Computed values

| crystal | space group | case | functional | remark | result |
|---|---|---|---|---|---|
| SnCSi | P3̄m1, trigonal | - | MACE-MPA-0 (machine-learned potential) | - | elastic constant C44 25.15 GPa; Poisson's ratio (Hill average) 0.347; longitudinal speed of sound in a polycrystal 5.505 km/s; transverse speed of sound in a polycrystal 2.665 km/s; elastic Debye temperature 343.5 K |
| Pt₂Pd₂Cd | Immm, orthorhombic | - | PET-OMat-S (machine-learned potential) | - | bulk modulus 167 GPa |
| La₂Ag₃NiAl₂ | P3m1, trigonal | - | PET-OMat-S (machine-learned potential) | without LO-TO splitting | highest zone-center phonon frequency 259 cm-1 |
| Mg2Cd2HgTe5 | R3m | -3.6% biaxial strain in the (0001) plane, other dimensions held | LDA | - | calculated smallest direct gap 0.549 eV |
| Cs₂MnCl₅Br | I4mm, tetragonal | - | HSE06 | - | lowest optical phonon at the zone centre (negative if imaginary) 41.64 cm⁻¹ |
| pyrochlore Lu₂Ge₂O₇ | Fd3̄m, cubic | - | PBEsol | without LO-TO splitting | highest zone-center phonon frequency 755 cm-1 |
| InAlO3 | R3c | - | DD-RSH-CAM | - | calculated smallest direct gap 5.328 eV |
| Cu₄SiGeTe₆ | Cm, monoclinic | - | PET-OMat-S (machine-learned potential) | - | bulk modulus 51 GPa |